{"formula": "trigonal Ti3O(11-22) slab", "sg": "P312", "xc": "r2SCAN meta-GGA", "γ_surf [J/m^2]": 2.14}
{"formula": "cubic K2Pb2O3(3 0 1) slab", "sg": "I2_13", "xc": "r2SCAN meta-GGA", "remark": "may be polar", "γ_surf [J/m^2]": 0.53}
{"formula": "trigonal iridium ditelluride(0001) slab", "sg": "P-3m1", "xc": "r2SCAN+rVV10", "γ_surf [J/m^2]": 0.41}
{"formula": "Ti5Sn3O", "sg": "P63/mcm", "case": "(10-12) surface", "xc": "r2SCAN meta-GGA", "γ_surf [J/m^2]": 1.38}
{"formula": "monoclinic AgTe2(0 1 0) slab", "sg": "C2/m", "xc": "r2SCAN+rVV10", "remark": "perhaps lowered by a distortion", "γ_surf [J/m^2]": 0.34}
{"formula": "tetragonal GdIn(2 1 0) slab", "sg": "P4/mmm", "xc": "r2SCAN meta-GGA", "γ_surf [J/m^2]": 1.06}
{"formula": "CaCu2Si2", "sg": "I4/mmm", "case": "(112) surface", "xc": "r2SCAN meta-GGA", "γ_surf [J/m^2]": 1.22}
{"formula": "hexagonal hafnium(III) nitride(10-10) slab", "sg": "P6_3/mmc", "xc": "r2SCAN meta-GGA", "γ_surf [J/m^2]": 2.15}
{"formula": "Zr3P", "sg": "P42/n", "case": "(130) surface", "xc": "DFT (PBEsol)", "γ_surf [J/m^2]": 2.05}
{"formula": "hexagonal GaTi4N3(10-11) slab", "sg": "P6_3/mmc", "xc": "DFT (PBEsol)", "γ_surf [J/m^2]": 2.17}
{"formula": "monoclinic Sc2Mn3Ir(0 1 0) slab", "sg": "C2/m", "xc": "r2SCAN meta-GGA", "γ_surf [J/m^2]": 1.80}
{"formula": "tetragonal MgCdSn2As4(1 0 1) slab", "sg": "I-4", "xc": "r2SCAN meta-GGA", "remark": "may be polar", "γ_surf [J/m^2]": 0.73}
{"formula": "cubic Tl3NbTe4(1 0 0) slab", "sg": "I-43m", "xc": "r2SCAN+rVV10", "γ_surf [J/m^2]": 0.27}
{"formula": "triclinic AgIr7N16(0 1 0) slab", "sg": "P1", "xc": "r2SCAN meta-GGA", "γ_surf [J/m^2]": 1.12}
{"formula": "cubic LiAg3(1 0 0) slab", "sg": "Pm-3m", "xc": "r2SCAN meta-GGA", "γ_surf [J/m^2]": 0.91}
{"formula": "cubic Mn15Ni16Ag(1 1 0) slab", "sg": "Fm-3m", "xc": "r2SCAN meta-GGA", "γ_surf [J/m^2]": 2.04}
{"formula": "3R-YCuO2(01-12) slab", "xc": "r2SCAN+rVV10", "γ_surf [J/m^2]": 0.95}
{"formula": "K2ZnBr4", "sg": "P21/m", "case": "(10-2) surface", "xc": "r2SCAN+rVV10", "γ_surf [J/m^2]": 0.22}
{"formula": "Ca5In2Sb6", "sg": "Pbam", "case": "(110) surface", "xc": "r2SCAN meta-GGA", "remark": "may be polar", "γ_surf [J/m^2]": 0.61}
{"formula": "trigonal MgAs2O6(10-12) slab", "sg": "P-31m", "xc": "r2SCAN meta-GGA", "γ_surf [J/m^2]": 0.92}
{"formula": "orthorhombic DyRhO3(3 0 1) slab", "sg": "Pnma", "xc": "r2SCAN meta-GGA", "remark": "may be polar", "γ_surf [J/m^2]": 1.98}
{"formula": "orthorhombic Ti2IrB2(2 2 1) slab", "sg": "Pnnm", "xc": "r2SCAN meta-GGA", "γ_surf [J/m^2]": 2.61}
{"formula": "rhombohedral NbW4(10-10) slab", "sg": "R-3m", "xc": "r2SCAN meta-GGA", "γ_surf [J/m^2]": 3.55}
{"formula": "orthorhombic TcCd11As24(1 1 1) slab", "sg": "C222", "xc": "r2SCAN+rVV10", "remark": "perhaps lowered by a distortion", "γ_surf [J/m^2]": 0.66}
{"formula": "RbAgSe4", "sg": "P212121", "case": "(013) surface", "xc": "r2SCAN+rVV10", "γ_surf [J/m^2]": 0.32}
{"formula": "MnSb3", "sg": "Im-3", "case": "(211) surface", "xc": "r2SCAN meta-GGA", "γ_surf [J/m^2]": 0.53}
{"formula": "tetragonal Ti2CrRh(0 0 1) slab", "sg": "P4/mmm", "xc": "r2SCAN meta-GGA", "γ_surf [J/m^2]": 2.37}
{"formula": "monoclinic Cu2Ga2SeS3(1 0 1) slab", "sg": "C2", "xc": "r2SCAN meta-GGA", "γ_surf [J/m^2]": 0.56}
{"formula": "tetragonal LaMg2Si2(1 1 0) slab", "sg": "P4/mmm", "xc": "r2SCAN meta-GGA", "γ_surf [J/m^2]": 1.08}
{"formula": "Na2MgPb", "sg": "P63/mmc", "case": "(0001) surface", "xc": "r2SCAN+rVV10", "γ_surf [J/m^2]": 0.30}
{"formula": "tetrataenite (FeNi)", "case": "(1 0 1) slab", "xc": "r2SCAN meta-GGA", "γ_surf [J/m^2]": 2.34}
{"formula": "trigonal Ru2IrO6(10-10) slab", "sg": "P321", "xc": "r2SCAN meta-GGA", "γ_surf [J/m^2]": 1.56}